Crystal  Space group  System  Functional  Remark  Formation energy relative to that of Mg's most stable site (extreme Ni-rich limit, where a native defect costs no energy) [eV]  Formation energy relative to that of Mg's most stable site (extreme Al-rich limit, where a native defect costs no energy) [eV]  Formation energy relative to that of Mg's most stable site (chemical potentials midway between their two extremes) [eV]
Al3Ni2  #164  Mg_i  RPBE  not checked against measurements  0.32  0.00  0.03